We ran DFT (r2SCAN) on HfTiSbAs (P6<sub>3</sub>mc, #186) and found that its real part of the dielectric constant at a wavelength of 633 nm is 4.8 and its imaginary part of the dielectric function at 633 nm is 17. When La<sub>4</sub>AuGe<sub>3</sub> (Pmm2, #25) is calculated with DFT (r2SCAN), the Ge 4s PDOS per atom integrated over occupied states is 1.4, the occupied Ge 4s band centre relative to E<sub>F</sub> is -8.21 eV, the Ge 4p PDOS per atom integrated over occupied states is 2.9 and the occupied Ge 4p band centre relative to E<sub>F</sub> is -2.06 eV. We ran DFT (r2SCAN) on Ni<sub>2</sub>Rh<sub>5</sub>Pt (I4/mmm, #139) and found that its relative change in magnetic moment per unit volumetric strain, (dM/M)/(dV/V) is 1.32 and its bulk modulus −V(∂P/∂V) is 252 GPa. When SrSnI<sub>4</sub> (C2/m, #12) is calculated with r2SCAN+rVV10, the mean Bader charge on strontium atoms is 1.53 e, the mean Bader charge on tin atoms is 0.98 e and the mean Bader charge on iodine atoms is -0.63 e. When PdAlO2 (R-3m) is calculated with DFT (r2SCAN), the volume is 10.4 Å3/atom. We ran r2SCAN+rVV10 on Tl<sub>3</sub>MnSn<sub>2</sub>Te<sub>6</sub> (C2/m, #12) and found that its theoretical E<sub>g</sub>^SOC is 0.00 eV. We ran DFT (r2SCAN) on Ca<sub>2</sub>LaMg (P4mm, #99) and found that its theoretical energy band gap is 0.00 eV. When Sr12Cu6In (Im-3) is calculated with DFT (r2SCAN), the absolute value of the nuclear quadrupole coupling constant of copper is 16.6 MHz, the max. NQR freq. (Cu) is 8.37 MHz and the electric field gradient V<sub>zz</sub> at In is 0.00 ×10²¹ V/m².